[HSE06] 4H-silicon carbide, complex of titanium substituting for silicon and a silicon-on-carbon antisite (Ti(Si)–Si(C)), 4H polytype, charge +1, spin 1/2, on the quasi-cubic site of C and the quasi-cubic site of Si, about C3v symmetry, nucleus: Si with 3 Si at 2.19 to 2.20 Å and 1 Ti at 2.49 Å, part of the defect and with the most spin (remark: the isotropic part lacks core polarization): ²⁹Si a_iso = -124 MHz, silicon-29 dipolar hyperfine coupling constant (A∥ − A_iso)/2 = -52.2 MHz